Computed values

Compound & Case & Functional & Remark & Bader charge q of the hafnium atom [e] & Overall QTAIM (Bader) charge of the ligands [e] & Δz of the Hf atom (positive outward) [angstrom] & Shortest hafnium–surface bond length [angstrom] & Remaining back-bond count of the Hf atom to the surface \\
\hline
amorphous HfO2 film surface carrying 6.7 fluorine atoms per nm² & top Hf atom (originally bonded to 5 F and 1 O) carrying 4 H (the surface has 4 F fewer), 1.19 nm² cell & r2SCAN+rVV10 & one patch of a glass that a learned potential made; the surface is metastable, as it has a lower form & 2.39 & -2.21 & 0.29 & 1.94 & 2 \\